DFT results

Compound & Symmetry & System & Theory & Remark & Surface energy [J m⁻²] \\
\hline
CuAl2Se4 & I-42m & (101) surface, 19.1 Å film & HSE06 & doubtful: it includes the strain energy of another functional's geometry & 0.59 \\
Ca6Pt5Ag & Cmmm & (010) surface, 22.0 Å film & r2SCAN & - & 0.83 \\
Zn$_{2}$Ni$_{5}$As & I4/mmm & (100) facet, 5.4-Å-thick slab & PET-OMat-S (machine-learned potential) & - & 1.58 \\
Ir$_{2}$NbTiY & I$\bar{4}$m2 & (100) facet, 4.3-Å-thick slab & PET-OMAD-S (machine-learned potential) & - & 1.79 \\
KGeNO & Pca2$_{1}$ & (100) facet, 11.5-Å-thick slab & PBEsol & - & 0.87 \\
NiCu3 & I4/mmm & (100) surface, 5.3 Å film & PBEsol & - & 2.12 \\
Ti$_{3}$B$_{4}$ & Immm & (100) facet, 4.5-Å-thick slab & MS-PBEl & doubtful: it includes the strain energy of another functional's geometry & 3.54 \\
PtCs$_{3}$O$_{4}$ & I4/mmm & (100) facet, 13.5-Å-thick slab & PBEsol & - & 0.39 \\
Hg$_{4}$CdSe$_{3}$Te$_{2}$ & Imm2 & (100) facet, 6.7-Å-thick slab & LDA & doubtful: it includes the strain energy of another functional's geometry & 0.37 \\
IrTi$_{3}$ & Immm & (010) facet, 4.4-Å-thick slab & r²SCAN+SOC & doubtful: it includes the strain energy of another functional's geometry & 2.10 \\
Au$_{4}$Ca$_{5}$Ge & P4/mmm & (110) facet, 10.0-Å-thick slab & optB88-vdW & doubtful: it includes the strain energy of another functional's geometry & 0.82 \\
PtRh$_{4}$ & I4/m & (101) facet, 9.7-Å-thick slab & r²SCAN+SOC & doubtful: it includes the strain energy of another functional's geometry & 2.54 \\
Sr2MnO3F & P4/nmm & (100) surface, 7.6 Å film & MACE-MPA-0 (machine-learned potential) & not the ground state & 0.62 \\
SrPd2Ge2 & I4/mmm & (100) surface, 6.6 Å film & PBEsol & - & 1.04 \\
IrGe & Pnma & (100) facet, 11.1-Å-thick slab & LDA & doubtful: it includes the strain energy of another functional's geometry & 2.45 \\
Zn$_{2}$CuAu & Pmmn & (100) facet, 11.0-Å-thick slab & PBEsol & - & 1.08 \\
Sr2Pt2In & C2/c & (010) surface, 5.9 Å film & PBEsol & - & 0.98 \\
MoCo2Al & P4/mmm & (110) surface, 5.7 Å film & r2SCAN & - & 2.88 \\
TaZr$_{3}$C$_{2}$N$_{2}$ & R$\bar{3}$m & (11$\bar{2}$0) facet, 6.4-Å-thick slab & r²SCAN+SOC & doubtful: it includes the strain energy of another functional's geometry & 3.16 \\
BaAu2GeTe4 & I222 & (010) surface, 15.9 Å film & PBEsol & - & 0.21 \\
GaNiV & P$\bar{6}$m2 & (11$\bar{2}$0) facet, 10.1-Å-thick slab & HSE06 & doubtful: it includes the strain energy of another functional's geometry & 2.22 \\
Ag$_{4}$AuPd & C2/m & (100) facet, 4.3-Å-thick slab & PBEsol & - & 1.23 \\
Pd$_{2}$Te$_{3}$ & R$\bar{3}$m & (11$\bar{2}$0) facet, 8.1-Å-thick slab & optB88-vdW & doubtful: it includes the strain energy of another functional's geometry & 0.80 \\
Ni$_{2}$PtCo$_{2}$ & C2/m & (001) facet, 12.1-Å-thick slab & r2SCAN & doubtful: it includes the strain energy of another functional's geometry & 2.42 \\